[r²SCAN] Ti2FeP (titanium iron phosphide) (P2_1/m): shortest Fe–P bond length = 2.28 Å, shortest Ti–Fe bond length = 2.48 Å